Simulation summary

At the r2SCAN meta-GGA level, CuNi2TeO6 [P1] shows a density of 6.42 g/cm³ and a cohesive energy of 4.30 eV/atom.